{"compound": "ReMoS4", "system": "two-dimensional structure, +0.8% in-plane biaxial strain", "method": "LDA+SOC", "vacuum work function [eV]": 4.76}
{"compound": "Au2Ga2S3Te", "system": "sheet", "method": "HSE06", "remark": "doubtful: this k-mesh is coarse for a metal", "vacuum work function [eV]": 5.88}
{"compound": "Sn2TeSSe2", "system": "two-dimensional structure, +0.75% in-plane biaxial strain", "method": "HSEsol", "remark": "doubtful", "vacuum work function [eV]": 5.56}
{"compound": "TiSSe", "system": "two-dimensional structure", "method": "RPBE", "vacuum work function [eV]": 5.35}
{"compound": "MoWTe4", "system": "two-dimensional structure, +1.5% in-plane biaxial strain", "method": "PBE", "vacuum work function [eV]": 4.51}
{"compound": "tin ditelluride", "system": "two-dimensional structure", "method": "PBE", "vacuum work function [eV]": 5.10}
{"compound": "CoCl2", "system": "sheet, +0.75% uniaxial strain along a shortest lattice vector", "method": "PBEsol", "vacuum work function [eV]": 6.01}
{"compound": "ReMo2S3Se3", "system": "two-dimensional structure, +2% in-plane biaxial strain", "method": "PW91", "remark": "doubtful", "vacuum work function [eV]": 4.16}
{"compound": "titanium(III) chloride", "system": "two-dimensional structure", "method": "PBE", "vacuum work function [eV]": 5.20}
{"compound": "ReWO6", "system": "two-dimensional structure, +4.8% in-plane biaxial strain", "method": "LDA", "remark": "doubtful", "vacuum work function [eV]": 6.17}
{"compound": "PbTiTe3", "system": "sheet", "method": "rev-vdW-DF2", "vacuum work function [eV]": 5.08}
{"compound": "SnZrSe3Te", "system": "two-dimensional structure", "method": "LDA", "remark": "doubtful", "vacuum work function [eV]": 5.62}